{"formula": "wurtzite Al0.67Sc0.33N with carbon and oxygen impurities occupying 4.17% and 4.17% of the anion sublattice, respectively", "case": "zero pressure, one Al32Sc16C2N44O2 SQS", "xc": "r2SCAN+rVV10", "v_L along c at constant D [km s⁻¹]": 8.85}
{"formula": "wurtzite AlN alloyed with Mg and Hf at 16.7% and 16.7% of the cation sites, respectively", "case": "(0001) film, ε_xx = ε_yy = -2%, single SQS cell (Al32Mg8Hf8N48)", "xc": "DFT-LDA", "remark": "not checked against measurements", "v_L along c at constant D [km s⁻¹]": 7.86}
{"formula": "wurtzite AlN alloyed with Mg and Zr at 8.33% and 8.33% of the cation sites, respectively", "case": "(0001) film, ε_xx = ε_yy = -2%, single SQS cell (Al40Mg4Zr4N48)", "xc": "r2SCAN+rVV10", "remark": "not checked against measurements", "v_L along c at constant D [km s⁻¹]": 10.30}
{"formula": "wurtzite-structure AlN with 25% of its cation sites occupied by Dy", "case": "zero pressure, one Al36Dy12N48 SQS", "xc": "DFT-LDA", "v_L along c at constant D [km s⁻¹]": 7.44}